Computed values

InIr4MgSc2 (space group #123)
functional: r2SCAN meta-GGA
electrons per atom (filled shells, Sc 3d): 1.9
band centre from the Fermi level (filled shells, Sc 3d): -2.57 eV
electrons per atom (filled shells, Ir 5d): 8.2
band centre from the Fermi level (filled shells, Ir 5d): -2.38 eV
electrons per atom (filled shells, In 5s): 1.1
band centre from the Fermi level (filled shells, In 5s): -6.65 eV

AsOF3 (space group #1)
functional: HSE06 hybrid DFT
calculated band gap: 5.90 eV

Ga3Cu4MgLa2 (space group #115)
functional: r2SCAN meta-GGA
shear modulus: 26.9 GPa
Young's modulus: 72.7 GPa
Poisson ratio: 0.35
density: 6.73 g/cm³
hydrostatic bulk modulus: 80.9 GPa
universal anisotropy index: 0.79

Ga2PdIr (space group #123)
functional: r2SCAN meta-GGA
shear modulus: 54.6 GPa
Young's modulus: 149 GPa
Poisson ratio: 0.37
density: 12.8 g/cm³
hydrostatic bulk modulus: 190 GPa
universal anisotropy index: 0.91